UTeCl9 (space group No. 2) | r2SCAN+rVV10 | field gradient Vzz (Te): -26.8 ×10²¹ V/m² | field gradient's asymmetry (Te): 0.04